Simulation summary

Nb2Si2Ta in P4/mbm, no. 127, (111) facet by r²SCAN => vacuum work function 4.43 eV
Ba2TeSe3 in Immm by r2SCAN+rVV10 => bulk modulus 40 GPa